CuV2Zn [Pmma, No. 51] / r²SCAN / volume per atom 12.9 Å^3/atom
PtZr2 [Pnma, No. 62] / r²SCAN / volume per atom 20.9 Å^3/atom
C12H12Br2CuN2O3 [P-1, No. 2] / r2SCAN+rVV10 shifted to the HSE06 gap / E_onset (direct absorption, α = 1/μm) 3.84 eV / calculated absorption onset energy minus bandgap 0.05 eV / E_onset (direct absorption, α = 10/μm) 4.98 eV / direct contribution to the absorption coefficient at 589 nm 0.00 per μm / ideal solar cell efficiency η (thickness L = 0.5 μm, direct absorption) 0.1 %
IrPd5Ti6 [Immm, No. 71] / r²SCAN / per-atom electron population of the occupied Ti(3d) states 2.8 / DOS-weighted average of E − EF over occupied Ti 3d states -1.93 eV / per-atom electron population of the occupied Ir(5d) states 8.0 / DOS-weighted average of E − EF over occupied Ir 5d states -3.36 eV / per-atom electron population of the occupied Pd(4d) states 9.2 / DOS-weighted average of E − EF over occupied Pd 4d states -3.88 eV